DFT results

tetragonal CuNb5Pt4 (space group P4/mmm), neutral antisite platinum on the copper sublattice, 40-atom cell, μi = μi(pure element) | r2SCAN meta-GGA | formation energy: -1.67 eV